Simulation summary

formula; space group; system; theory; result
FeSi-type RuSi; P2₁3; Cr at the Ru position, 1 in 16; r2SCAN; substitution energy 0.86 eV
RbAuCdS₂(001) surface; Pcca; 13.9 Å film; PBEsol; surface energy 0.56 J m⁻²